First-principles data

| compound | symmetry | case | theory | remark | lowest optical phonon frequency at Γ (imaginary shown as negative) [cm⁻¹] |
|---|---|---|---|---|---|
| PdNiGeSi | Pm, monoclinic | - | SevenNet-0 (machine-learned potential) | - | 72.74 |
| cubic WO3 | - | -3% biaxial strain in the (110) plane | PBE | doubtful | -309.1 |
| InAl3N4 | P3m1, trigonal | - | PBEsol | - | 93.90 |
| CoAs6Te2 | P-62m | - | LDA | - | -80.11 |